When a neutral vacancy on the Mo sublattice (next to 6 Ge and 4 Si) in WMo2Ge3Si3 in #8 (27 atoms/cell) is calculated with DFT-r2SCAN, the mean outward shift of the defect site's first shell of neighbours is -0.041 Å and the largest shift of a host atom is 0.089 Å.